compound	theory	r2SCAN resistivity of a square wire of width 8 nm at 300 K, including any spin-orbit correction [μΩ cm]	r2SCAN Drude scattering time τ of electrons at 300 K, including any SOC correction [fs]	phonon-limited resistivity at 77 K from the Ziman formula (r2SCAN, including any spin-orbit correction) [μΩ cm]	r2SCAN plasma frequency [eV]	relative increase in electron-phonon resistivity with temperature at 300 K in r²SCAN (spin-orbit correction included, if any) [% per K]	ρ_max/ρ_min over directions (r2SCAN, SOC-corrected where applicable)
orthorhombic Y3Ge5	r2SCAN	84.9	5.7	23.54	2.65	0.350	4.28